{"compound": "Fr2SnI4", "system": "(100) film, about 9 Å thick (on the ordered crystal's own axes), with Br for the outermost I", "method": "GGA-PBEsol", "avg. NN distance rNN [Å]": 3.253, "z_max − z_min of the atomic positions [Å]": 5.911, "nearest-neighbour distance from a substitution site to the rest of the slab [Å]": 2.935}
{"compound": "c-BN", "system": "F(i)^× defect, 54 atoms/cell", "method": "GGA-PBEsol", "net spin magnetisation per cell [μ_B]": 1, "maximum atom-resolved spin moment [μ_B]": 0.502}
{"compound": "Ga2WHf2(100)", "space_group": "P4/mbm", "system": "d_slab = 6.9 Å", "method": "r²SCAN", "mean density of states in a window of roughly ±0.2 eV centred on EF [states/eV per atom]": 0.670}
{"compound": "AgPd5P", "space_group": "P4/mmm", "system": "Pt(Ag) defect, 1/4 substitution", "method": "r²SCAN", "length of lattice vector a [Å]": 3.924, "c lattice constant [Å]": 6.913, "average of the 12 shortest interatomic distances from the doping site [Å]": 2.797, "atomic volume change ΔΩ/Ω0 [%]": -0.501}